Computed values

Q: What does r2SCAN+rVV10 give for a ferroelectric Pca2_1 Hf₀.₅Zr₀.₅O₂(001) film sandwiched between O-terminated IrO₂(100) electrodes under short-circuit conditions (8 cation planes thick, ordered alloy, rutile IrO2 strained to fit the film, abrupt single-domain model, polarization counted from cubic fluorite, polarized from bottom to top, with one O moved from the film's outermost layer into the electrode at the top interface, one per 79 Å², neutral cell, planes counted from the interface that the polarization points away from) (remark: not checked against measurements; an electrode reconstructed; the film became distorted at an interface)?
A: The defect-induced band shift in cation layer 7 with respect to the Fermi level is 0.00 eV and the defect-induced band shift in cation layer 8 with respect to the Fermi level is 0.05 eV.

Q: What does r2SCAN+rVV10 give for a ferroelectric Pca2_1 Hf₀.₅Zr₀.₅O₂(001) film sandwiched between O-terminated RuO₂(100) electrodes under short-circuit conditions (8 cation planes thick, ordered alloy, rutile RuO2 strained to fit the film, abrupt single-domain model, polarization counted from cubic fluorite, polarized from bottom to top, with one O vacancy in the outermost layer at the bottom interface, one per 79 Å², neutral cell, planes counted from the interface that the polarization points away from) (remark: not checked against measurements; the film became distorted at an interface)?
A: The defect-induced band shift in cation layer 7 with respect to the Fermi level is -0.07 eV and the defect-induced band shift in cation layer 8 with respect to the Fermi level is -0.04 eV.

Task: estimate the r2SCAN+rVV10 result for an MFM capacitor at V = 0 (film: Pca21 Hf₀.₅Zr₀.₅O₂ (001), both electrodes: Mo (110)) (8 cation planes thick, ordered alloy, bcc Mo strained to fit the film, abrupt single-domain model, polarization counted from cubic fluorite, polarized from bottom to top, with one O vacancy between cation planes 6 and 7 from the bottom, on a site that is threefold in the bulk, one per 79 Å², neutral cell, planes counted from the interface that the polarization points away from) (remark: not checked against measurements).
Answer: defect-induced band shift in cation layer 7 with respect to the Fermi level -0.01 eV and defect-induced band shift in cation layer 8 with respect to the Fermi level 0.00 eV

Q: What does r2SCAN+rVV10 give for a ferroelectric Pca2_1 Hf₀.₅Zr₀.₅O₂(001) film sandwiched between Ti-terminated TiN(111) electrodes under short-circuit conditions (8 cation planes thick, ordered alloy, rock-salt TiN strained to fit the film, abrupt single-domain model, polarization counted from cubic fluorite, polarized from bottom to top, with one O vacancy between cation planes 7 and 8 from the bottom, on a site that is threefold in the bulk, one per 79 Å², neutral cell, planes counted from the interface that the polarization points away from) (remark: not checked against measurements; the film became distorted at an interface)?
A: The defect-induced band shift in cation layer 7 with respect to the Fermi level is 0.23 eV and the defect-induced band shift in cation layer 8 with respect to the Fermi level is 0.17 eV.

Task: estimate the r2SCAN+rVV10 result for a polar orthorhombic Hf₀.₅Zr₀.₅O₂(001) thin film (space group Pca2_1) with silicon-terminated MoSi₂(001) top and bottom electrodes shorted together (8 cation planes thick, ordered alloy, tetragonal MoSi2 strained to fit the film, abrupt single-domain model, polarization counted from cubic fluorite, polarized from bottom to top, with one O vacancy in the outermost layer at the top interface, one per 53 Å², neutral cell, planes counted from the interface that the polarization points away from) (remark: not checked against measurements).
Answer: defect-induced band shift in cation layer 7 with respect to the Fermi level -0.71 eV and defect-induced band shift in cation layer 8 with respect to the Fermi level -0.39 eV

Q: What does r2SCAN+rVV10 give for a parallel-plate capacitor of wurtzite-type AlN(0001) with both W(110) plates grounded (8 cation planes thick, bcc W strained to fit the film, abrupt single-domain model, polarized from bottom to top, with one N moved from the film's outermost layer into the electrode at the top interface, one per 42 Å², neutral cell, planes counted from the interface that the polarization points away from) (remark: not checked against measurements)?
A: The defect-induced band shift in cation layer 7 with respect to the Fermi level is -0.77 eV and the defect-induced band shift in cation layer 8 with respect to the Fermi level is -0.32 eV.

Q: What does r2SCAN+rVV10 give for an MFM capacitor at V = 0 (film: Pca21 Hf₀.₅Zr₀.₅O₂ (001), both electrodes: Pt (111)) (8 cation planes thick, ordered alloy, fcc Pt strained to fit the film, abrupt single-domain model, polarization counted from cubic fluorite, polarized from bottom to top, with one O moved from the film's outermost layer into the electrode at the bottom interface, one per 53 Å², neutral cell, planes counted from the interface that the polarization points away from) (remark: not checked against measurements; the electrode is strained by up to 5.7%; an electrode reconstructed)?
A: The defect-induced band shift in cation layer 7 with respect to the Fermi level is -0.05 eV and the defect-induced band shift in cation layer 8 with respect to the Fermi level is -0.01 eV.

Q: What does r2SCAN+rVV10 give for a wurtzite AlN(0001) slab between two MoSi₂(110) contacts held at equal potential (8 cation planes thick, tetragonal MoSi2 strained to fit the film, abrupt single-domain model, polarized from bottom to top, with one N moved from the film's outermost layer into the electrode at the top interface, one per 75 Å², neutral cell, planes counted from the interface that the polarization points away from) (remark: not checked against measurements; an electrode reconstructed)?
A: The defect-induced band shift in cation layer 7 with respect to the Fermi level is -0.37 eV and the defect-induced band shift in cation layer 8 with respect to the Fermi level is -0.17 eV.